Calculated properties

Compound	Theory	Remark	Migration barrier of the Al self-interstitial (along [11-6]) [eV]
Al self-diffusion along the Σ19 (331)[1-10] symmetric tilt grain boundary in fcc Al	DFT (PBEsol)	the same calculation in r2SCAN missed its lab check; may depend on the cell's width	0.55